Computed values

At the r2SCAN+rVV10 level, V4SeS7 (P6_3mc) shows a bulk modulus B of 48 GPa.
At the r2SCAN level, Ca3LaCu (Cmcm) shows a theoretical density of 2.96 g cm⁻³, an energy above the lowest-energy combination of other phases of 18 meV atom⁻¹, an E_coh of 2.86 eV/atom and an electronic density of states at the Fermi level N(EF) of 1.00 per eV per atom.
According to r2SCANh, Ca2HfTiO6 (R3) has a calculated VBM–CBM gap of 5.30 eV.
At the r2SCAN+U level, Li2Mn3F12 (P-1) shows a largest local moment of 3.33 Bohr magnetons, a spontaneous magnetization of 0.63 T and a ferromagnetic stabilization energy relative to the lowest competing magnetic order of 3 meV per magnetic atom.
According to PBE, KVO2 (I-42d) has a calculated VBM–CBM gap of 0.00 eV.
At the r2SCAN+U level, Li3MnCl6 (C2/m) (remark: the magnetic order is undecided) shows a largest local moment of 3.82 Bohr magnetons, a spontaneous magnetization of 0.00 T and a ferromagnetic stabilization energy relative to the lowest competing magnetic order of -1 meV per magnetic atom.
At the r2SCAN+rVV10 level, LaCoB (P4/nmm) shows a cell volume per atom of 17.8 Å³ per atom.
According to r2SCAN+rVV10, RuReCl6 (P-31m) has a theoretical density of 4.46 g cm⁻³, an energy above the lowest-energy combination of other phases of 53 meV atom⁻¹ and an E_coh of 3.64 eV/atom.